DFT results

compound & symmetry & system & theory & result \\
\hline
NiAs-type CuSn & - & - & PBE+SOC & density of states within about 0.2 eV of the Fermi level 0.330 states/eV per atom; mean Fermi velocity 10.82 10⁵ m/s \\
AlC₂Mn₂ & No. 65 & with the lattice vectors of Mn₂AlB₂ & PBE & density of states within about 0.2 eV of the Fermi level 0.435 states/eV per atom; largest spin moment on one atom 1.438 μB \\
InSi & No. 119 & - & PBEsol & density of states within about 0.2 eV of the Fermi level 0.469 states/eV per atom; mean Fermi velocity 10.58 10⁵ m/s \\
AgCrF3 & I4/mcm & spins ferromagnetic & PBEsol & density of states within about 0.2 eV of the Fermi level 0.277 states/eV per atom; spin polarisation near the Fermi level 78.13 %; largest spin moment on one atom 3.493 μB \\